First-principles data

Crystal & Case & Theory & Remark & Infrared intensity (per cell, field normal to the surface) [km/mol] \\
\hline
hydroxylated α-Al2O3(0001) surface with 15.3 bridging OH groups per nm² & band of the O-H stretch of OH bonded to two Al (the higher in wavenumber of 2 such; 3 modes per cell) at the reacting site before the step O-H* + MoF6 → O-MoF5* + HF, lateral cell size 1.4 nm² & r²SCAN+rVV10 & not checked against measurements & 38 \\